SnGeSeS3 (P1, No. 1) was studied in DFT-PBEsol, where its cell volume per atom equals 26.3 Å³/atom.
La2Al3Pb (Pmm2, No. 25) was studied in DFT (LDA), where its cell volume per atom equals 25.1 Å³/atom.
PtPd2Ni3Si3 (Pm, No. 6) was studied in r²SCAN+rVV10, where its D(E) averaged from about 0.2 eV below to about 0.2 eV above E_F equals 0.225 states/eV per atom.
Sr2NbTiO6 (P4/mmm) was studied in PET-MAD-S 1.6 (machine-learned potential), where its cell volume per atom equals 12.6 Å³/atom.